Computed values

BEEF-vdW predicts that Ga₂In₂B₂AsSb₅ (space group Pmm2, No. 25) (remark: doubtful: it includes the strain energy of another functional's geometry) has an energy of mixing from Ga2B4AsSb5 and Ga2In4AsSb5 in the Pmm2 structure of 51.46 meV/atom.